Calculated properties

Crystal	Space group	System	Theory	Remark	Result	experimental value
AlCl3(111) slab	Cmcm	-	r²SCAN	-	surface energy 0.07 J/m²	-
AgMg2AlS4(110) slab	Pmn21	-	r2SCAN+rVV10	-	ionization energy 6.20 eV	-
CuFeO3(0001) slab	R-3	-	r2SCAN+U	-	work function 6.05 eV	-
Sr4Hf3TiO12	Im-3m	(101) surface	r2SCAN+rVV10	-	surface energy 1.49 J/m²	-
Gd2CoGe2	C2/m	-	r²SCAN	-	volume 20.4 Å³ per atom	-
C54 TiSi2	Fddd	interstitial Fe	r²SCAN	-	binding energy of one added Fe atom -1.60 eV; volume that one added Fe atom takes up 16.6 Å³; change of the cell's net moment with one Fe atom added 0.00 μB	-
CaGa2S4	Cccm	-	r²SCAN	-	density 3.29 g/cm³; energy above competing phases 19 meV/atom; cohesive energy 4.08 eV/atom	-
CuMg3Hg12S16(100) slab	I-43m	-	r2SCAN+rVV10	-	surface energy 0.54 J/m²	-
SnSb2Te4	R-3m	-	vdW-DF-cx	-	density 6.52 g/cm³; energy above competing phases 2 meV/atom	density = 6.493 g/cm³ (trigonal, calculated from lattice parameters)
Cu2SiO4	I41/amd	-	r²SCAN	-	shear modulus 56 GPa; Young's modulus 144 GPa	-
Nb4NiSi(211) slab	P4/mcc	non-spin-polarized	r²SCAN	-	work function 4.24 eV	-
NdZrSb	I4/mmm	-	r²SCAN	-	bulk modulus 77 GPa	-
Rb2HgSnSe4	I-42m	-	r2SCAN+rVV10	-	formation energy -0.89 eV per atom	-
HoPtGa	Pnma	neutral point defect V_Ho	r²SCAN	4f moments left out	change of the net moment by a vacancy 0.00 μB	-
Zr3GeN	Cmcm	compare: mixture	PBEsol against the same mixture relaxed again	-	energy in PBEsol above the mixture of its competing phases -46 meV per atom	-
Sc3Si5(10-10) slab	P-62m	-	r2SCAN+rVV10	-	work function 4.41 eV	-
Co4GeB	Pnma	-	r²SCAN	the magnetic order is undecided	largest atomic moment 1.46 μB; magnetisation 0.00 T; size of the spin polarisation at Fermi level 0.00 %; lead of parallel spins over the best other order -2 meV per magnetic atom	-
CaCo2Ge2	I4/mmm	-	r²SCAN	-	bulk modulus 85 GPa	-
Zr3SiO	Cmcm	-	GGA-PBEsol	-	magnetic moment 0.00 μB per atom	-
(NH4)8Ge(TeBr6)3Br6	Pm-3m	-	HSE06+D3	-	computed band gap 2.05 eV	-
MnNi3Ga	Amm2	-	r²SCAN	-	magnetic moment 0.93 μB per atom	-
tetragonal BaCu2S2	-	-	r²SCAN	-	electronic permittivity by r2SCAN 8.40	-
3R-TaS2	-	-	r2SCAN+rVV10	-	exfoliation energy 22.5 meV/Å²; exfoliation energy without the dispersion term 4.33 meV/Å²	-
Zn2TiO4	Imma	point defect Zn_i	the study of a defect (r2SCAN, against HSE06's band edges, with one trapped carrier's self-interaction removed)	-	defect's formation energy in mid-gap, under the growth that favours it 0.15 eV; interstitial's formation energy in mid-gap, from its element 0.15 eV	-